Calculated properties

Ni(cyclo[CCHCHCHCH])(NO) adsorbed at NiAl(100) terminated by Al | rev-vdW-DF2 (remark: an adsorbate's ring lies on the surface, and has nearly left its metal; some starts fell apart, so it may be short-lived) | smallest bond length between Ni of the adsorbate and Al of the surface 2.28 angstrom | smallest bond length between C of the adsorbate and Al of the surface 2.20 angstrom | smallest bond length between N of the adsorbate and Al of the surface 1.90 angstrom | smallest bond length between O of the adsorbate and Al of the surface 1.83 angstrom | length of the Ni–C bond in the adsorbed state 1.95 angstrom | longest C-C bond length in the adsorbate 1.46 angstrom
am-HfO₂ with a surface OH concentration of 6.7 per nm², C atom (in C6H18N3Zr; bonded to 3 H and N; one of 6 alike) of the adsorbed product of the step O-H* + Zr(NMe2)4 → O-Zr(NMe2)3* + HNMe2, coverage 0.84 per nm² | HSE06 ΔSCF on r²SCAN+rVV10 geometries (remark: its lab check passed, but had no case like this; one small patch, and a learned potential made the glass; the product may have lower forms) | C 1s binding energy (referenced to the vacuum level of the adsorbate-free surface, calibrated to one measured line) 289.67 eV
amorphous indium gallium zinc oxide with an atomic ratio of In:Ga:Zn = 1:3:2, Ga atom (bonded to 4 O; 3.68 Å from the defect) at interstitial H (charge +1; as a hydroxyl; nearest metals Ga at 2.4 Å, In at 2.6 Å, Ga at 2.7 Å, Zn at 2.9 Å and Ga at 3.2 Å) | DFT-r2SCAN (remark: not checked against measurements; a learned potential made the glass; without the cell's charged background, about 0.2 eV higher per unit of positive charge; with the core hole its sign may differ) | ΔEB(Ga 1s, initial state) with respect to the pristine-film Ga average 0.05 eV | change in the atom's initial-state Ga 1s binding energy on introducing the defect 0.13 eV
(0001)-oriented wurtzite AlN between shorted (111)-oriented vanadium electrodes, 8 cation planes thick, bcc V strained to fit the film, abrupt single-domain model | PBEsol with a finer k-mesh on r²SCAN+rVV10 geometries (remark: the same calculation in HSE06 missed its lab check; an electrode reconstructed) | n-type Schottky barrier with polarisation pointing away from the interface 2.21 eV | electron Schottky barrier height with polarization pointing toward the interface 1.93 eV | hole SBH at the interface on the tail side of the polarization vector 2.00 eV | p-type SBH (polarization into the interface) 2.28 eV
decomposition of NiCl₂* to NiCl* + Cl* on Ni/Si-terminated NiSi(111) preloaded with 6.9 Cl/nm², 1.16 nm² cell | harmonic transition-state theory on optB88-vdW//rev-vdW-DF2 (remark: the same calculation in rev-vdW-DF2 missed its lab check on clean surfaces' barriers; the saddle has no imaginary mode on a rigid slab; the layer rearranges into a higher form than its reference, and a lower one may exist) | log10(reaction probability per collision from the gas) at 300 °C, site blocking by the layer ignored 0.0
wurtzite GaN in P63mc, F on N's site next to Sc on Ga's site, net spin 0 μB at charge +2 and 1 μB at charge +1 | DFT-HSE06 (remark: one charge is never the lowest (negative U); such energies were too low in their lab check) | vertical excitation energy from the defect level to the CBM, initial charge state +1 1.96 eV | vertical emission energy for recombination of a valence band hole with the defect in charge state +1 1.25 eV
C in Fd-3m, Y on C's site, neutral, 1 unpaired electron | HSE06 (partly with r²SCAN force constants) + T-matrix (remark: not checked against measurements; leaves out scattering by the defect's spin or reorientation; from a small supercell, whose images affect the defect strongly; rough, as an atom is too loosely held to be harmonic) | lowest frequency of resonant phonon scattering, identified from phase shifts, sharp or broad 1.5 THz
ordered inverse spinel zinc orthostannate in P4₁22, La atom occupying a Sn lattice site (LaSn) | r²SCAN with HSE06 band edges + a polaron self-interaction correction (remark: this method missed its lab check on levels) | ZPL of the conduction-band-to-defect transition (initial charge state 0) 2.29 eV | reorganization energy for electron capture by the q = 0 defect 0.76 eV | mean phonon energy ħω for electron capture at q = 0 56 meV | lower limit of the Huang-Rhys parameter for electron capture at q = 0 13.4 | classical electron capture barrier for charge state 0 0.77 eV | PL FWHM (300 K, electron capture, initial charge 0) 0.55 eV